the product complex of the gas-phase ligand exchange Ta(CH3O)2(CH3)3 + Al(CH3)3 → Ta(CH3O)(CH3)4 + Al(CH3O)(CH3)2, singlet; ωB97X-D3(BJ); Al-O distance (bond that the reaction forms): 1.83 Å; Al-O Mayer bond order (bond that the reaction forms): 0.62
TS2 of the H2O2-mediated Al-O bond cleavage in water for the Al2O3 model cluster AlCl2(H2O)-OAl(OH)2(H2O), with no O-O cleavage in H2O2, 3 further explicit waters, etchant at 1 mol/L, a path on which the metal first binds the new group; at this point: Al-O breaks; B3LYP-D4/C-PCM; Al-O distance (bond to the leaving group): 2.649 Å; magnitude of the imaginary frequency: 94 cm-1
transition state for the gas-phase ligand-exchange reaction SiH2(OCH3)2 + AlH3 → SiH3OCH3 + AlH2(CH3O), singlet reaction channel; ωB97X-D3(BJ); Al-O distance (forming bond): 1.80 Å; Al-O Mayer bond order (forming bond): 0.69
intermediate of the gas-phase ligand exchange Ir(hfac)(CO)2 + AlCl3 → IrCl(CO)2 + Al(hfac)Cl2, singlet, with both the old and the new bonds; hfac: hexafluoroacetylacetonate; ωB97X-D3(BJ); Al-O distance (bond that the reaction forms): 1.79 Å; Al-O Mayer bond order (bond that the reaction forms): 0.79